## first intermediate in the aqueous cleavage of the Sn-O bond of Sn(OH)3-OZn(OH)(H2O)2 (a cluster model of an oxide of In, Ga, Zn or Sn, such as IGZO or ITO) by HF, 3 further explicit waters, etchant at 1 mol/L, a path on which the metal first binds the new group; at this point: with the bond whole and a new group other than water on the metal
ωB97M-V/SMD//B3LYP-D4 results
Sn-O Wiberg bond order (bond to the leaving group): 0.43
intrinsic atomic orbital charge on the central Sn: 1.96 e
intrinsic atomic orbital charge on the leaving O: -0.99 e
Sn-F Wiberg bond order (new bond): 0.42

## the transition state in the aqueous cleavage of the Sn-O bond of Sn(OH)3-OSn(OH)3 (a cluster model of SnO2) by OH⁻, 6 further explicit waters, etchant at 1 mol/L, hydrolysis; at this point: Sn-O breaks
ωB97M-V/SMD//B3LYP-D4 results
Sn-O Wiberg bond order (bond to the leaving group): 0.05
intrinsic atomic orbital charge on the central Sn: 1.95 e
intrinsic atomic orbital charge on the leaving O: -0.90 e